We ran DFT (r2SCAN) on the Ti-substituted Σ5 (210)[001] STGB (Ru site) of CsCl-type RuAl (areal solute density 2.51 atoms/nm²) (remark: the solute changed the boundary's structure) and found that its minimum Ti–Ru separation is 2.55 Å, its minimum Ti–Al separation is 2.77 Å, its nearest-neighbor Ti-Ti distance (shortest) is 2.98 Å and its grain boundary expansion relative to the clean boundary, measured along the boundary normal is 0.01 Å.